| crystal | space group | system | theory | electron work function [eV] |
|---|---|---|---|---|
| Ba1 Sc1 Si1 | P4/nmm | (1 0 0) slab, 7.2 Å thick layer | DFT (PBEsol) | 2.91 |
| Al1 Ga1 Hf1 | P4/nmm | (0 0 1) slab, 20.9 Å thick layer | hybrid DFT (HSE06) | 4.11 |
| Ca1 In1 Mg1 | Pnma | (0 0 1) slab, 4.4 Å thick layer | DFT (PBEsol) | 3.13 |
| Ga1 Ru4 Ti5 | P4/mmm | (1 1 0) slab, 8.7 Å thick layer | hybrid DFT (HSE06) | 4.72 |